DFT results

1. In5Bi (R32): DFT (r2SCAN) worst-axis ρ<sub>0λ</sub> 14.8 ×10⁻¹⁶ Ω m²
2. La3Pt8Au (R3m): DFT (r2SCAN) worst-axis ρ<sub>0λ</sub> 20.1 ×10⁻¹⁶ Ω m²
3. MgPdAu6 (Fmmm): DFT (r2SCAN) worst-axis ρ<sub>0λ</sub> 12.1 ×10⁻¹⁶ Ω m²
4. Sc<sub>5</sub>Co<sub>4</sub>Ir (No. 123): DFT (r2SCAN) worst-axis ρ<sub>0λ</sub> 63.5 ×10⁻¹⁶ Ω m²
5. ScMnP (No. 189): DFT (r2SCAN) worst-axis ρ<sub>0λ</sub> 69.6 ×10⁻¹⁶ Ω m², transport spin polarization P<sub>t</sub> -3 %
6. PdGe2Te4 (R-3m): r2SCAN+rVV10 worst-axis ρ<sub>0λ</sub> 41.7 ×10⁻¹⁶ Ω m²
7. Pd4PtZn3 (Pmmm): DFT (r2SCAN) worst-axis ρ<sub>0λ</sub> 16.2 ×10⁻¹⁶ Ω m²
8. MgRhZn<sub>4</sub> (No. 51): DFT (r2SCAN) worst-axis ρ<sub>0λ</sub> 15.3 ×10⁻¹⁶ Ω m²
9. Ca6Zn2Ga (Immm): DFT (r2SCAN) worst-axis ρ<sub>0λ</sub> 38.0 ×10⁻¹⁶ Ω m², transport spin polarization P<sub>t</sub> 18 %
10. Ca3Pd4Si2 (C2/m): DFT (r2SCAN) worst-axis ρ<sub>0λ</sub> 52.2 ×10⁻¹⁶ Ω m²
11. Ca<sub>2</sub>Ir<sub>2</sub>In (No. 15): DFT (r2SCAN) worst-axis ρ<sub>0λ</sub> 36.3 ×10⁻¹⁶ Ω m²
12. La<sub>2</sub>B<sub>5</sub> (No. 15): DFT (r2SCAN) worst-axis ρ<sub>0λ</sub> 51.3 ×10⁻¹⁶ Ω m², transport spin polarization P<sub>t</sub> 15 %
13. Ti<sub>4</sub>CoGe (No. 124): DFT (r2SCAN) worst-axis ρ<sub>0λ</sub> 22.7 ×10⁻¹⁶ Ω m²
14. SrPt<sub>2</sub>Al<sub>2</sub> (No. 129): DFT (r2SCAN) worst-axis ρ<sub>0λ</sub> 32.1 ×10⁻¹⁶ Ω m²
15. Co2RuIr2 (P-3m1): DFT (r2SCAN) worst-axis ρ<sub>0λ</sub> 20.3 ×10⁻¹⁶ Ω m²
16. Li2PuN2 (P-3m1): DFT (r2SCAN) worst-axis ρ<sub>0λ</sub> 325 ×10⁻¹⁶ Ω m², transport spin polarization P<sub>t</sub> 100 %